## AgPd4Gd [F-43m]
r2SCAN results
total magnetic moment per atom: 1.2 Bohr magnetons per atom

## NbLi2Se2Br [P6_3/mmc]
HSE06+D3 results
calculated smallest valence-to-conduction band separation at the same k-point: 1.65 eV
crystal density: 5.60 g/cc
energy above the convex hull of competing phases: 30 meV atom⁻¹

## Na3InF6 [P21/c]
PBE results
total magnetic moment per atom: 0.0 Bohr magnetons per atom

## Al2AgCl7 [Cc]
r²SCAN+rVV10 results
lowest Γ-point optical vibrational wavenumber: 27 cm⁻¹
ω_max(Γ) without LO-TO splitting: 563 cm⁻¹

## BiPbSbTe4 [R3m]
r2SCAN results
heat of formation: -0.3 eV per atom

## TaCBr [P3m1]
r²SCAN+rVV10 results
heat of formation: -0.2 eV per atom

## TiMgN2 [Pnma]
PBE results
calculated smallest valence-to-conduction band separation at the same k-point: 0.65 eV

## Ba2AsH [P4/nmm]
HSE06 results
calculated E_gap: 1.2 eV

## TiFeCu2S4 [P-4m2]
HSE06 results
heat of formation: -0.8 eV per atom

## BaFeC3N3 [P6_3/m]
r²SCAN+rVV10 results
heat of formation: -0.3 eV per atom

## Os2CoV3Ta2 [Pm]
r2SCAN results
mean atomic volume: 14 Å³ per atom

## Co2O(PO4) [I41/amd]
PBE results
modulus of rigidity (G): 25 GPa
E-modulus: 72 GPa